Calculated properties

Crystal, Case, Theory, Remark, Binding energy to the surface (negative if bound) [eV]
"SiMe3Cl adsorbed on hydroxylated α-Al2O3(0001), with 15.3 bridging OH per nm²", "molecular adsorption, coverage 0.73 nm⁻²", RPBE-D3//r2SCAN+rVV10, not checked against measurements, -0.59